We ran HSEsol on Pt9AuSn2 [P4/mmm] and found that its density of states within about 0.4 eV of the Fermi level is 0.597 states/eV per atom. When CuIrNiAl [#47] is calculated with DFT-PBEsol (remark: without LO-TO splitting), the highest zone-center phonon frequency is 373 cm-1. We ran DFT-HSE06 on NaBaVF6 [#149] (under biaxial strain of -1% in the (0001) plane) and found that its strain normal to the (0001) plane is 1.205 %. We ran DFT-r2SCAN on MgVF6 [#139] and found that its volume is 14 Å³/atom. When TmCuGe [#186] is calculated with DFT-PBEsol, the lattice constant a is 4.184 Å, the lattice constant c is 7.240 Å, the density is 9.233 g/cm³, the mean distance to the nearest neighbour is 2.599 Å, the shortest distance from Cu to its first shell of neighbours is 2.424 Å and the longest distance from Cu to its first shell of neighbours is 2.424 Å. When MgAl2O4 [#63] (biaxially strained by +3.6% in the (001) plane, cell otherwise fixed) is calculated with DFT-HSE06, the computed band gap is 6.2 eV. We ran DFT-PBEsol on CaMg2CdTe3Se [#42] and found that its energy relative to the Immm order is 17.05 meV/atom. When LiO2Br [Cmcm] is calculated with HSE06+D3(BJ), the volume is 14 Å³/atom. When InGa4P3Bi2 [#160] is calculated with DFT-r2SCAN, the density of states within about 0.2 eV of the Fermi level is 0.076 states/eV per atom. When CsAgAu2Se2 [#12] (under biaxial strain of +0.8% in the (001) plane) is calculated with DFT-PBEsol (remark: doubtful), the mean electron effective mass is 0.39 m_e. We ran vdW-DF on Mo2N [I41/amd] (+2.4% shear strain between [110] and [001]) and found that its density of states within about 0.2 eV of the Fermi level is 0.707 states/eV per atom. We ran WC on BaYAs [I4/mmm] and found that its density of states within about 0.2 eV of the Fermi level is 1.179 states/eV per atom.